We ran rev-vdW-DF2 on a bilayer of α-In2Se3-type Al2Se3 (fourfold side down) on α-In2Se3-type Al2Se3 (fourfold side up) sliding from AcBbA BcCaB to AcBbA CaAbC stacking (sites lettered from the bottom, anions in capitals) (remark: the same calculation in r2SCAN+rVV10 missed its lab check; sensitive to the choice of valence shells) and found that its shear domain wall width (Frenkel-Kontorova model) is 4.69 nm.

When a bilayer of WSSe (Se-W-S from the bottom) on WSSe (S-W-Se from the bottom) sliding from AbA BcB to AbA CaC stacking (under a vertical pressure of 2 GPa, sites lettered from the bottom, anions in capitals) is calculated with DFT-LDA (remark: the same calculation in r2SCAN+rVV10 missed its lab check), the shear domain wall width (Frenkel-Kontorova model) is 3.03 nm.